With PBEsol+SOC, we obtain for TiHfO4 [I41/a] (on the lattice of TiGeO4) (remark: without LO-TO splitting) a highest zone-center phonon of 852 cm-1.

Calculations on MgZnSi2Sb3P [P1] (-1.6% uniaxial strain along [001]) with DFT-HSE06 (remark: without LO-TO splitting) yield a highest zone-center phonon of 453 cm-1.